First-principles data

1. Nb2W3Mo2 (R-3m), neutral W-on-Nb antisite, 28-atom cell, from the pure elements: SCAN+rVV10 (remark: doubtful: it includes the strain energy of another functional's geometry) formation energy 0.30 eV
2. CeO (Fm-3m), neutral Ce vacancy, 32-atom cell: DFT-PBEsol density of states N(E) averaged over approximately EF ± 0.4 eV 2.361 states/eV per atom
3. Hf₄AuGaN₂ (P-6m2): MACE-MPA-0 (machine-learned potential) G_VRH 64.91 GPa, E_VRH 169.7 GPa, elastic modulus C11 222.6 GPa, elastic modulus C12 85.45 GPa, elastic modulus C13 116.6 GPa, elastic modulus C33 244.0 GPa
4. Sc4ZrNi2Bi (Fmmm), Ag substituting for Bi, 1 in 4: r²SCAN+SOC (remark: doubtful: it includes the strain energy of another functional's geometry) energy of substitution 1.27 eV
5. Ge7Si (Pm), Al substituting for Ge (site 7 of 7), 1 in 28: r²SCAN+rVV10 energy of substitution 0.32 eV
6. CsNaPb₂Br₆ (R3), neutral V_Br (site 2 of 2), 30-atom supercell, referenced to the pure elements: DFT-HSE06 (remark: doubtful: it includes the strain energy of another functional's geometry) formation energy 2.93 eV
7. gadolinium monophosphide (GdP), (001)-oriented film, thickness ~8 Å, Zr replacing the outermost Gd atoms: DFT-PBEsol net magnetization 1.15 μ_B/atom
8. As₂OS₂ (P1): SevenNet-0+D3(BJ) (machine-learned potential) (remark: without LO-TO splitting) highest Γ-point phonon frequency 693 1/cm